Crystal, Space group, Case, Method, Result, experimental value
Fe2Si2Sr, I4/mmm, -, PBEsol, net magnetic moment μ 0.00 μB per atom, -
KAuTe, P63/mmc, -, r²SCAN+rVV10, crystal density 6.63 g/cm³; energy relative to the most stable decomposition products -50 meV atom⁻¹; cohesion energy 3.12 eV per atom; DOS at E_F 0.02 per eV per atom, -
Ba2Fe3O6Te, I4/mmm, -, r2SCAN, atomic volume 21.1 Å³/atom, -
KPb2S3Tl, Cc, -, r²SCAN+rVV10, ΔE_f -0.73 eV per atom, -
Li4Cu2S3, Cmcm, -, r²SCAN+rVV10, net magnetic moment μ 0.00 μB per atom, -
CsMnP, P4/nmm, -, PBE, largest atom-resolved magnetic moment 2.97 μ_B; magnetic polarization J 0.00 T; unsigned degree of spin polarisation at E_F 0.0 %; ferromagnetic stabilization energy relative to the lowest competing magnetic order -111 meV per magnetic atom, -
Li5ReO6, C2/m, -, r2SCAN, energy cost of O2 loss 6.21 eV per molecule; mass of O2 liberated in step 1 per unit mass of starting material 17.7 %, -
I4Li2Mn, Cmmm, -, r²SCAN+rVV10, calculated minimum vertical gap between the valence and conduction bands 2.67 eV, -
ThTiF8, P4/nbm, -, r²SCAN+rVV10, B_0 59 GPa, -
LiPO2F2, P-421m, -, rev-vdW-DF2, ΔE_f -2.56 eV per atom, -
alpha-titanium nitride iodide, Pmmn, -, r²SCAN+rVV10, crystal density 5.02 g/cm³; cohesion energy 5.11 eV per atom, -
BiF6PbTl, P-3, -, r2SCAN, crystal density 8.52 g/cm³; energy relative to the most stable decomposition products 19 meV atom⁻¹; cohesion energy 3.82 eV per atom, -
Fe3O6V, Pc, element: Fe, PBEsol+U+V, average U value from linear response theory 6.15 eV; linear-response inter-site V averaged over the ligands 1.04 eV; d-projected weight at the valence-band maximum (VBM) within PBEsol+U+V 35 %, -
antimony sesquioxide, Pnma, -, PBE, calculated bandgap 3.24 eV, Sb2O3 (phase not stated): band gap = 4.2 eV
NaAgI2, Cmmm, -, r2SCAN, crystal density 5.09 g/cm³; energy relative to the most stable decomposition products 34 meV atom⁻¹; cohesion energy 2.48 eV per atom, -
Ba2BrF2I, Pmma, -, HSEsol, atomic volume 26.4 Å³/atom, -